Simulation summary

Q: What does r²SCAN give for H interstitial at the coincidence-site-lattice interface between NiAl(110) and O-terminated α-SiO2(0001) (quartz) (areal solute density 1/1.74 nm⁻², commensurate 15:8 surface cells, θ = 30°, ε(SiO2) = 2.9%, 0.8%) (remark: not checked against measurements; an idealized interface, with no sites tried inside the SiO2; the partner has distorted; the conductor would break within itself first; the fracture surfaces are metastable; the bare oxygen-rich face may have a lower form)?
A: The free-surface segregation energy (interstitial, bulk NiAl reference, solute on the NiAl fracture face, negative = binding) is -1.49 eV.